crystal  symmetry  case  method  ionization energy [eV]
MgH₂OCl₂  Pnma  (100) facet, 8.8 Å film  N12-SX  8.1
SiSbTe₃  R-3  nanosheet, 1 layer  rVV10  5.2
In₂ZrCl₆  C2/m  (001) facet, 5.7 Å film  r2SCAN  6.8
BaMgF4  Cmcm  (010) surface, 21.6 Å film  r²SCAN-L  8.1